{"compound": "roquesite (copper indium disulfide)", "system": "beryllium dopant on a copper site, 1 of 8 replaced", "method": "DFT (r2SCAN)", "a-axis length [angstrom]": 5.527, "unit cell dimension c [angstrom]": 11.08, "average distance from the dopant site to its 4 nearest neighbors [angstrom]": 2.148, "change in average atomic volume [%]": -0.252}
{"compound": "Sr5Ga2Al3Sn", "space_group": "P-6m2", "system": "Zn substituting for Ga, 1 in 6", "method": "DFT (r2SCAN)", "a-axis length [angstrom]": 5.771, "unit cell dimension c [angstrom]": 10.70, "average distance from the dopant site to its 3 nearest neighbors [angstrom]": 2.646, "change in average atomic volume [%]": 0.075}
{"compound": "ZnIn₂VO₆", "space_group": "P1", "method": "DFT (r2SCAN)", "a-axis length [angstrom]": 5.213, "b-axis lattice constant [angstrom]": 5.319, "unit cell dimension c [angstrom]": 5.567}
{"compound": "InSn₃", "space_group": "I4/mmm", "method": "DFT (PBEsol)", "a-axis length [angstrom]": 4.823, "unit cell dimension c [angstrom]": 9.058, "ρ [g/cm3]": 7.423, "average nearest-neighbor distance ⟨dNN⟩ [angstrom]": 3.308, "shortest interatomic distance d_min [angstrom]": 3.308}
{"compound": "Ti₃Zn₃N", "space_group": "Fd-3m", "system": "zirconium dopant on a titanium site, 1 of 12 replaced", "method": "DFT (r2SCAN)", "a-axis length [angstrom]": 11.46, "average distance from the dopant site to its 2 nearest neighbors [angstrom]": 2.223, "change in average atomic volume [%]": 1.740}
{"compound": "InAl3N2P2", "space_group": "P3m1", "method": "DFT (PBEsol)", "a-axis length [angstrom]": 3.503, "unit cell dimension c [angstrom]": 12.05, "ρ [g/cm3]": 3.704, "average nearest-neighbor distance ⟨dNN⟩ [angstrom]": 2.103, "shortest interatomic distance d_min [angstrom]": 1.900}
{"compound": "AgAu3Sn", "space_group": "C2/c", "method": "DFT (PBEsol)", "a-axis length [angstrom]": 5.047, "b-axis lattice constant [angstrom]": 14.77, "unit cell dimension c [angstrom]": 5.085}
{"compound": "Nb₂MoAl₉", "space_group": "C2/m", "method": "DFT (r2SCAN)", "a-axis length [angstrom]": 9.283, "b-axis lattice constant [angstrom]": 3.873, "unit cell dimension c [angstrom]": 11.31}
{"compound": "Hf₆C₅", "space_group": "R-3m", "system": "niobium dopant on a hafnium site (site 2 of 3), 1 of 18 replaced", "method": "DFT (PBEsol)", "a-axis length [angstrom]": 3.596, "unit cell dimension c [angstrom]": 41.41, "average distance from the dopant site to its 4 nearest neighbors [angstrom]": 2.181, "change in average atomic volume [%]": -0.764}
{"compound": "Ti₂ZnN MAX phase", "system": "carbon dopant on a nitrogen site, 1 of 8 replaced", "method": "DFT (r2SCAN)", "a-axis length [angstrom]": 3.009, "unit cell dimension c [angstrom]": 13.36, "average distance from the dopant site to its 6 nearest neighbors [angstrom]": 2.083, "change in average atomic volume [%]": 0.634}
{"compound": "MoSi2-type Au₂Al", "system": "cadmium dopant on an aluminum site, 1 of 16 replaced", "method": "DFT (r2SCAN)", "a-axis length [angstrom]": 3.341, "unit cell dimension c [angstrom]": 8.882, "average distance from the dopant site to its 14 nearest neighbors [angstrom]": 3.004, "change in average atomic volume [%]": 0.902}
{"compound": "GaGe₂Sb", "space_group": "I-42d", "method": "DFT (r2SCAN)", "a-axis length [angstrom]": 5.918, "unit cell dimension c [angstrom]": 11.89}
{"compound": "In₂GaSb₃", "space_group": "P-4m2", "method": "DFT (r2SCAN)", "a-axis length [angstrom]": 4.532, "unit cell dimension c [angstrom]": 19.31, "ρ [g/cm3]": 5.565, "average nearest-neighbor distance ⟨dNN⟩ [angstrom]": 2.759, "average nearest-neighbor distance around Sb (CN = 4) [angstrom]": 2.781}
{"compound": "Cs6OTe2", "space_group": "Fm-3m", "method": "DFT (r2SCAN)", "a-axis length [angstrom]": 11.57}
{"compound": "Bi₂Se₂ClI", "space_group": "P3m1", "system": "germanium dopant on a bismuth site (6-fold site), 1 of 8 replaced", "method": "r2SCAN+D3(BJ)", "a-axis length [angstrom]": 4.135, "unit cell dimension c [angstrom]": 12.90, "average distance from the dopant site to its 6 nearest neighbors [angstrom]": 2.873, "change in average atomic volume [%]": -1.231}
{"compound": "IrCoNiAl₃", "space_group": "Amm2", "method": "DFT (r2SCAN)", "a-axis length [angstrom]": 2.923, "b-axis lattice constant [angstrom]": 4.119, "unit cell dimension c [angstrom]": 12.34, "ρ [g/cm3]": 8.738, "average nearest-neighbor distance ⟨dNN⟩ [angstrom]": 2.484, "shortest interatomic distance d_min [angstrom]": 2.447}
{"compound": "dinickel silicide", "space_group": "I4/mmm", "measured": "Ni2Si (orthorhombic, Pnma): density = 7.4 g/cm³ (298 K)", "method": "DFT (r2SCAN)", "a-axis length [angstrom]": 3.743, "unit cell dimension c [angstrom]": 5.201, "ρ [g/cm3]": 6.630, "average nearest-neighbor distance ⟨dNN⟩ [angstrom]": 2.279, "average nearest-neighbor distance around Ni (CN = 10) [angstrom]": 2.490}
{"compound": "Zr₂Nb₃Fe", "space_group": "R-3m", "system": "manganese dopant on a niobium site, 1 of 12 replaced", "method": "DFT (PBEsol)", "a-axis length [angstrom]": 5.452, "unit cell dimension c [angstrom]": 12.43, "average distance from the dopant site to its 12 nearest neighbors [angstrom]": 2.839, "change in average atomic volume [%]": -1.942}
{"compound": "BaY3Ru", "space_group": "P63/mmc", "method": "DFT (r2SCAN)", "a-axis length [angstrom]": 7.907, "unit cell dimension c [angstrom]": 6.256}
{"compound": "La₂Ir₄ZnGe₃", "space_group": "P-4m2", "method": "DFT (r2SCAN)", "a-axis length [angstrom]": 4.244, "unit cell dimension c [angstrom]": 10.34}
{"compound": "FePt₃Ni₁₂", "space_group": "Fmmm", "method": "DFT (r2SCAN)", "a-axis length [angstrom]": 7.209, "b-axis lattice constant [angstrom]": 7.212, "unit cell dimension c [angstrom]": 14.36}
{"compound": "Cd4ZnTe5", "space_group": "I-4m2", "method": "DFT (r2SCAN)", "a-axis length [angstrom]": 4.569, "unit cell dimension c [angstrom]": 32.44}
{"compound": "Rh₄NiAuGa₂", "space_group": "P4/mmm", "system": "aluminum dopant on a gallium site (next to 4 Ni and 8 Rh), 1 of 8 replaced", "method": "DFT (PBEsol)", "a-axis length [angstrom]": 4.001, "unit cell dimension c [angstrom]": 6.818, "average distance from the dopant site to its 12 nearest neighbors [angstrom]": 2.631, "change in average atomic volume [%]": -0.079}
{"compound": "Ba2Pt5Au5", "space_group": "Pmmm", "system": "Cu substituting for Au (6-fold site), 1 in 10", "method": "DFT (r2SCAN)", "a-axis length [angstrom]": 4.439, "b-axis lattice constant [angstrom]": 5.612, "unit cell dimension c [angstrom]": 9.809, "average distance from the dopant site to its 6 nearest neighbors [angstrom]": 2.679, "change in average atomic volume [%]": -1.199}
{"compound": "Co₃Cu₂", "space_group": "Cm", "method": "DFT (r2SCAN)", "a-axis length [angstrom]": 9.293, "b-axis lattice constant [angstrom]": 2.480, "unit cell dimension c [angstrom]": 9.653}
{"compound": "hexagonal pentavanadium trisilicide", "system": "iron dopant on a vanadium site (8-fold site), 1 of 20 replaced", "method": "DFT (r2SCAN)", "a-axis length [angstrom]": 7.087, "unit cell dimension c [angstrom]": 4.799, "average distance from the dopant site to its 8 nearest neighbors [angstrom]": 2.436, "change in average atomic volume [%]": 0.041}
{"compound": "NbMnFeAl", "space_group": "F-43m", "system": "molybdenum dopant on a niobium site, 1 of 8 replaced", "method": "DFT (r2SCAN)", "remark": "doubtful", "a-axis length [angstrom]": 6.135, "average distance from the dopant site to its 8 nearest neighbors [angstrom]": 2.627, "change in average atomic volume [%]": -0.407}
{"compound": "anti-Ruddlesden-Popper Na₄OI₂", "system": "tellurium dopant on an iodine site, 1 of 10 replaced", "method": "DFT (r2SCAN)", "a-axis length [angstrom]": 4.654, "unit cell dimension c [angstrom]": 15.85, "average distance from the dopant site to its 9 nearest neighbors [angstrom]": 3.224, "change in average atomic volume [%]": -0.034}
{"compound": "CoPt₂Ni₉", "space_group": "P4/mmm", "system": "gallium dopant on a platinum site, 1 of 8 replaced", "method": "DFT (r2SCAN)", "a-axis length [angstrom]": 3.595, "unit cell dimension c [angstrom]": 10.60, "average distance from the dopant site to its 12 nearest neighbors [angstrom]": 2.533, "change in average atomic volume [%]": -0.460}
{"compound": "Pd₃In₇", "space_group": "Im-3m", "system": "bismuth dopant on a palladium site, 1 of 12 replaced", "method": "DFT (r2SCAN)", "a-axis length [angstrom]": 9.608, "average distance from the dopant site to its 9 nearest neighbors [angstrom]": 3.127, "change in average atomic volume [%]": 3.483}
{"compound": "VTi₃C₃N", "space_group": "R3m", "system": "phosphorus dopant on a nitrogen site, 1 of 4 replaced", "method": "DFT (r2SCAN)", "a-axis length [angstrom]": 3.053, "unit cell dimension c [angstrom]": 29.72, "average distance from the dopant site to its 6 nearest neighbors [angstrom]": 2.309, "change in average atomic volume [%]": 3.742}
{"compound": "Na3TaS4", "space_group": "I-42m", "method": "hybrid DFT (HSE06)", "a-axis length [angstrom]": 6.197, "unit cell dimension c [angstrom]": 11.85}